{"formula": "AlMe2(OiPr) adsorbed on Si(111), with one Cl on each top Si atom", "case": "coverage 0.87 per nm², reacted: split into AlC4H10OCl (with Cl from the surface, unbound) and CH3 (on Si), 1 Al-C bond opened", "xc": "rev-vdW-DF2//r2SCAN+rVV10", "remark": "not checked against measurements; counts from the monomer, though the vapour can be largely dimers; other products may be lower", "reactive adsorption energy from the gas (negative if exothermic) [eV]": -1.39}
{"formula": "the reaction Mo(CH2CHCH2)Cp(CO)2* → MoCp(CO)2* + CH2CHCH2* on Mo(110) precovered with 4.6 O per nm²", "case": "1.75 nm² cell", "xc": "optB88-vdW//rev-vdW-DF2", "remark": "the same calculation in rev-vdW-DF2 missed its lab check on clean surfaces' barriers", "activation energy from the adsorbed reactant [eV]": 0.42}